DFT results

* intermetallic Nb$_{3}$Co$_{4}$Zn (R$\bar{3}$m), keeping the Cr$_{3}$Co$_{4}$Zn lattice: r2SCAN lowest optical phonon frequency at Γ (imaginary shown as negative) 47.74 cm^-1
* Ge$_{5}$Si$_{3}$ (R3m), +2.4% [11$\bar{2}$0] uniaxial strain: HSEsol lowest optical phonon frequency at Γ (imaginary shown as negative) 61.88 cm^-1
* chromium aluminum chloride CrAlCl$_{6}$ (R$\bar{3}$): HSE06 lowest optical phonon frequency at Γ (imaginary shown as negative) 120.2 cm^-1
* magnesium mercury zinc telluride Mg$_{2}$HgZn$_{3}$Te$_{6}$ (P3m1), keeping the Cd$_{2}$HgZn$_{3}$Te$_{6}$ lattice: PBEsol lowest optical phonon frequency at Γ (imaginary shown as negative) 19.12 cm^-1
* In$_{4}$Te$_{2}$SeS (R3m): rVV10 lowest optical phonon frequency at Γ (imaginary shown as negative) 19.98 cm^-1
* Mg$_{2}$GeO$_{4}$ (Fd$\bar{3}$m), -1.5% [001] uniaxial strain: HSE06 lowest optical phonon frequency at Γ (imaginary shown as negative) 205.0 cm^-1
* CdBe2S2Se (Imm2), +1.6% uniaxial strain along [100]: r2SCAN lowest optical phonon frequency at Γ (imaginary shown as negative) 87.48 cm^-1, mean electronic dielectric constant ε$_{∞}$ 5.543, orientationally averaged refractive index in the long-wavelength limit 2.354
* ZrTi₂AgN (P4/mmm): r2SCAN lowest optical phonon frequency at Γ (imaginary shown as negative) 119.8 cm^-1
* ZnCd$_{3}$Se$_{2}$Te$_{2}$ (Amm2): LDA lowest optical phonon frequency at Γ (imaginary shown as negative) 29.41 cm^-1
* AlPO$_{4}$ (Cmmm): r2SCAN lowest optical phonon frequency at Γ (imaginary shown as negative) 205.9 cm^-1, direction-averaged lattice contribution to the thermal conductivity at room temperature 55.21 W/m·K, κ$_{l}$,avg (300 K, no isotope scattering) 55.37 W/m·K
* intermetallic Pd$_{4}$PtAg$_{4}$ (I4/mmm), +1% [001] uniaxial strain: r2SCAN lowest optical phonon frequency at Γ (imaginary shown as negative) 99.16 cm^-1
* thorium thallium indium fluoride ThTlInF$_{6}$ (P$\bar{6}$), +3% biaxial strain parallel to (0001), zero out-of-plane strain: HSE06 lowest optical phonon frequency at Γ (imaginary shown as negative) -37.68 cm^-1